DFT results

[r2SCAN] Mo₅W₄Sc (No. 123): reflectance at a wavelength of 450 nm = 53 %, reflectance at a wavelength of 550 nm = 61 %, reflectance at a wavelength of 633 nm = 65 %, reflectance at a wavelength of 650 nm = 64 %
[r2SCAN] Pd₆LaSi₄ (No. 187): reflectance at a wavelength of 450 nm = 47 %, reflectance at a wavelength of 550 nm = 44 %, reflectance at a wavelength of 633 nm = 48 %, reflectance at a wavelength of 650 nm = 50 %
[r2SCAN] Sn₂ScY₃C (No. 71): reflectance at a wavelength of 450 nm = 39 %, reflectance at a wavelength of 550 nm = 49 %, reflectance at a wavelength of 633 nm = 50 %, reflectance at a wavelength of 650 nm = 49 %
[r2SCAN] Y2Ir2Ga (Immm): reflectance at a wavelength of 450 nm = 42 %, reflectance at a wavelength of 550 nm = 42 %, reflectance at a wavelength of 633 nm = 48 %, reflectance at a wavelength of 650 nm = 51 %
[r2SCAN] Zn₆Sc₂Y (No. 191): reflectance at a wavelength of 450 nm = 38 %, reflectance at a wavelength of 550 nm = 50 %, reflectance at a wavelength of 633 nm = 59 %, reflectance at a wavelength of 650 nm = 60 %
[r2SCAN] Sn₂Ga₃CuCa₃ (No. 189): reflectance at a wavelength of 450 nm = 58 %, reflectance at a wavelength of 550 nm = 63 %, reflectance at a wavelength of 633 nm = 66 %, reflectance at a wavelength of 650 nm = 66 %
[r2SCAN] PtRh₃Ba₂Sb₄ (No. 115): reflectance at a wavelength of 450 nm = 33 %, reflectance at a wavelength of 550 nm = 44 %, reflectance at a wavelength of 633 nm = 46 %, reflectance at a wavelength of 650 nm = 46 %
[r2SCAN+rVV10] TaS₂ (No. 12): reflectance at a wavelength of 450 nm = 29 %, reflectance at a wavelength of 550 nm = 46 %, reflectance at a wavelength of 633 nm = 48 %, reflectance at a wavelength of 650 nm = 48 %